{"compound": "alpha-quartz SiO2", "space_group": "P3221", "system": "interstitial H next to interstitial H, charge -1, spin 1/2, about C2 symmetry, nucleus: O with 2 Si at 1.61 Å, 3.07 Å from the atom with the most spin, mean of 2 alike", "method": "HSE06 hybrid DFT", "remark": "this charge is never the stable one", "¹⁷O HFC principal value Aii (lowest in magnitude) [MHz]": -0.62, "principal component of A(¹⁷O) with the second-largest magnitude [MHz]": -0.64, "¹⁷O HFC principal value Aii (greatest in magnitude) [MHz]": -2.49, "core-polarization contribution to the ¹⁷O isotropic hyperfine coupling constant [MHz]": 0.32}
{"compound": "m-HfO2", "system": "Mn_Hf defect, charge -1, spin 2, about C1 symmetry, nucleus: O with 1 Mn at 1.93 Å and 2 Hf at 2.04 to 2.05 Å, 1.93 Å from the atom with the most spin", "method": "HSE06 hybrid DFT", "¹⁷O HFC principal value Aii (lowest in magnitude) [MHz]": -1.57, "principal component of A(¹⁷O) with the second-largest magnitude [MHz]": -3.27, "¹⁷O HFC principal value Aii (greatest in magnitude) [MHz]": 3.94, "core-polarization contribution to the ¹⁷O isotropic hyperfine coupling constant [MHz]": -1.09}